Calculations on Sr2MgAl7 (P-4m2) with GGA-PBEsol yield a cell parameter a of 4.422 angstrom, a c-axis lattice parameter of 11.47 angstrom, a D_calc of 2.875 g/cm3 and a ⟨dNN⟩ of 2.797 angstrom.